Calculated properties

Al1 B1 Ba1 F2 O3 [No. 176], neutral O vacancy, 48-atom simulation cell, with respect to the elemental phases
functional: r²SCAN
ΔEf: 6.50 eV

LiCdPSe4 [I-4], neutral P vacancy, 35-atom cell, from the pure elements
functional: r²SCAN+rVV10
remark: doubtful: it includes the strain energy of another functional's geometry
ΔEf: 2.91 eV

Pb4Sn3S7 [Cm], neutral Sn-on-Pb antisite (site 3 of 4), 42-atom cell, from the pure elements
functional: PBEsol
ΔEf: 0.20 eV

ZrPtSi2 [P21/m], neutral Pt vacancy, 32-atom cell, from the pure elements
functional: PBEsol
ΔEf: 3.06 eV

Be2 S1 Se5 Zn4 [No. 156], neutral Se antisite on the S site, 48-atom simulation cell, with respect to the elemental phases
functional: AM05
remark: doubtful: it includes the strain energy of another functional's geometry
ΔEf: 0.24 eV

SnSi3C2Ge2 [P3m1], neutral C vacancy (site 1 of 4), 48-atom cell, from the pure elements
functional: r²SCAN+D3(BJ)
ΔEf: 0.64 eV

Al1 Ba1 F1 Si1 [No. 129], neutral Si vacancy, 32-atom simulation cell, with respect to the elemental phases
functional: vdW-DF2
remark: doubtful
ΔEf: 1.17 eV

Cl1 La1 Se1 [No. 62], neutral La vacancy, 24-atom simulation cell, with respect to the elemental phases
functional: PBEsol
ΔEf: 8.18 eV

Ag1 La4 Mg3 [No. 123], neutral La antisite on the Mg site (14-fold site), 32-atom simulation cell, with respect to the elemental phases
functional: r²SCAN+SOC
remark: doubtful: it includes the strain energy of another functional's geometry
ΔEf: 0.58 eV

ordered PbSe0.6Te0.4 [No. 71], neutral Pb vacancy (site 1 of 3), 30-atom simulation cell, with respect to the elemental phases
functional: MACE-MPA-0 (machine-learned potential)
ΔEf: 1.48 eV

Al1 N1 V2 [No. 194], neutral vanadium vacancy, 32-atom simulation cell, with respect to the elemental phases
functional: r²SCAN+D3(BJ)-ATM
ΔEf: 1.99 eV

N3 Nb2 Ta1 [No. 44], neutral Ta vacancy, 24-atom simulation cell, with respect to the elemental phases
functional: optB88-vdW
remark: doubtful: it includes the strain energy of another functional's geometry
ΔEf: 3.90 eV

ordered Sn0.375Si0.625 [No. 25], neutral Si antisite on the Sn site (site 1 of 3), in the silicon-rich limit, using a cell of 32 atoms
functional: LDA
remark: doubtful: it includes the strain energy of another functional's geometry
ΔEf: 0.34 eV

Ag4Cu3 [I4mm], neutral Cu vacancy (site 2 of 3), 35-atom cell, Ag-rich
functional: HSE06
remark: doubtful: it includes the strain energy of another functional's geometry
ΔEf: 0.62 eV

Au1 Cs1 I4 O12 [No. 5], neutral I vacancy (site 2 of 2), 36-atom simulation cell, with respect to the elemental phases
functional: TM
remark: doubtful: it includes the strain energy of another functional's geometry
ΔEf: 3.43 eV

YO (yttrium monoxide) [No. 166], neutral Y vacancy (14-fold site), in the yttrium-rich limit, using a cell of 28 atoms
functional: PBEsol
ΔEf: 2.93 eV

Sn2Ge3SeTe4 [Cm], neutral Te vacancy (site 3 of 4), 30-atom cell, from the pure elements
functional: rVV10
ΔEf: 2.00 eV

Co1 Cu2 Pt3 [No. 25], neutral Co vacancy, 36-atom simulation cell, with respect to the elemental phases
functional: HSE06
remark: doubtful: it includes the strain energy of another functional's geometry
ΔEf: 1.63 eV

HfSn3S8 [Pm], neutral Sn vacancy (site 1 of 3), 24-atom cell, from the pure elements
functional: PBEsol
remark: doubtful: it includes the strain energy of another functional's geometry
ΔEf: 3.66 eV

Ca2 Ni3 P4 [No. 115], neutral Ni antisite on the P site (5-fold site), 36-atom simulation cell, with respect to the elemental phases
functional: MACE-MPA-0 (machine-learned potential)
ΔEf: 1.57 eV

Hf1 O6 Si2 [No. 15], neutral Si antisite on the Hf site, 36-atom simulation cell, with respect to the elemental phases
functional: HSE06
remark: doubtful
ΔEf: 4.52 eV

Ru2 Si1 [No. 12], neutral Ru antisite on the Si site, in the silicon-rich limit, using a cell of 36 atoms
functional: r²SCAN
ΔEf: 3.55 eV

Ba2La4Sb3O2 [I4/mmm], neutral O vacancy, 33-atom cell, from the pure elements
functional: SevenNet-0 (machine-learned potential)
ΔEf: 6.34 eV

YAg5 [F-43m], neutral Y vacancy, 24-atom cell, Ag-rich
functional: HSE06
remark: doubtful: it includes the strain energy of another functional's geometry
ΔEf: 1.75 eV

Al1 Hf1 Li1 Pt1 [No. 216], neutral Pt vacancy, 32-atom simulation cell, with respect to the elemental phases
functional: r²SCAN
ΔEf: 5.61 eV

Al1 P1 S1 Se3 [No. 1], neutral Se antisite on the S site, 36-atom simulation cell, with respect to the elemental phases
functional: vdW-DF-cx
remark: doubtful: it includes the strain energy of another functional's geometry
ΔEf: 0.44 eV

Cu4 Ga3 La2 Sn1 [No. 115], neutral Cu antisite on the Ga site (4-fold site), 30-atom simulation cell, with respect to the elemental phases
functional: HSE06
remark: doubtful: it includes the strain energy of another functional's geometry
ΔEf: 0.64 eV

CdHg2SeTe2 [I-4m2], neutral Te vacancy, 30-atom cell, from the pure elements
functional: PBEsol
ΔEf: 1.69 eV

Fe5 Rh1 [No. 164], neutral Fe vacancy (site 3 of 3), in the iron-rich limit, using a cell of 36 atoms
functional: PBEsol
ΔEf: 2.04 eV

Mo1 Nb1 S8 Zr2 [No. 44], neutral S vacancy (site 4 of 4), 24-atom simulation cell, with respect to the elemental phases
functional: r²SCAN+SOC
remark: doubtful: it includes the strain energy of another functional's geometry
ΔEf: 2.86 eV

Al3 Ta4 [No. 191], neutral Ta vacancy (15-fold site), in the aluminum-rich limit, using a cell of 28 atoms
functional: PET-OMAD-S (machine-learned potential)
ΔEf: 2.95 eV

Ba2NbN3 [C2/c], neutral N vacancy (site 4 of 4), 24-atom cell, from the pure elements
functional: r²SCAN+D3(BJ)-ATM
remark: doubtful: it includes the strain energy of another functional's geometry
ΔEf: 3.74 eV